HF adsorbed on AlN(0001) with OH on 3/4 of the top Al atoms and H2O on the remaining 1/4, coverage 1.00 per nm², intact | r²SCAN+rVV10 (remark: the slab has an unscreened polarization field; the surface is metastable, as it has a lower form; at best metastable, as a reacted form is lower in r2SCAN+rVV10) | total Bader charge summed over the adsorbate atoms, net of nuclear charge -0.08 e | adsorption-induced change in vacuum level, ΔE_vac 0.36 eV